Computed values

Formula; Case; Functional; Remark; Result
β-Si3N4(0001) with 6.0 NH2 and 6.0 NH per nm²; band of the rock of NH2 bonded to Hf (one mode per cell) at the reacting site after the step N-HfCl2(NH2)* + NH3 → N-HfCl(NH2)2* + HCl (earlier: HfCl4 binds at N-H and loses Cl as HCl, then NH3 replaces the grafted group's Cl with NH2, releasing HCl), 1.5 nm² cell; r²SCAN+rVV10; "such values missed their lab check in r2SCAN+rVV10; the product may have lower forms; less sure, as it couples to atoms that were held"; "vibrational frequency in the harmonic approximation 646 cm^-1; harmonic band position after H → D exchange 482 cm^-1"
SiO2(101) (α-cristobalite, 4.9 single silanols/nm²); "band of the bend of OH bonded to Si (mixed with the Si-O stretch of OH bonded to Si; the lower in wavenumber of 2 such; 3 modes per cell) at the reacting site after the step Hf-O-H* + TiCl4 → Hf-O-TiCl3* + HCl (earlier: HfCl4 binds at O-H and loses Cl as HCl, then H2O replaces the grafted group's Cl with OH, releasing HCl (three times)), slab model with a cell area of 1.6 nm²"; rev-vdW-DF2; "such values missed their lab check in r2SCAN+rVV10; the product may have lower forms"; intensity-weighted average harmonic wavenumber 870 cm^-1